Calculated properties

Within r2SCAN+U, β-CrPO$_{4}$ is found to have a shear modulus of 89 GPa and a Young's modulus of 219 GPa.
CeAgSn (P6$_{3}$mc, no. 186) was studied in r2SCAN, where its shear modulus equals 40 GPa and its Young's modulus equals 101 GPa.
Ag$_{2}$Al$_{2}$SeS$_{3}$ (C2, no. 5) was studied in r2SCAN+rVV10, where its shear modulus equals 17 GPa and its Young's modulus equals 48 GPa.
Hf$_{3}$Mo$_{2}$N$_{3}$ (I4/mmm, no. 139) was studied in r2SCAN, where its shear modulus equals 171 GPa and its Young's modulus equals 424 GPa.
NaAg8Al4 (I4/mmm) was studied in r2SCAN, where its shear modulus equals 34 GPa and its Young's modulus equals 91 GPa.
Within r2SCAN+rVV10, Co2TaGa (Fm-3m) is found to have a shear modulus of 110 GPa and a Young's modulus of 283 GPa.
Within r2SCAN+U, ScCrTeO$_{6}$ (P321, no. 150) is found to have a shear modulus of 91 GPa and a Young's modulus of 233 GPa.
YSc$_{2}$O$_{4}$ (Cmcm, no. 63) was studied in r2SCAN, where its shear modulus equals 102 GPa and its Young's modulus equals 257 GPa.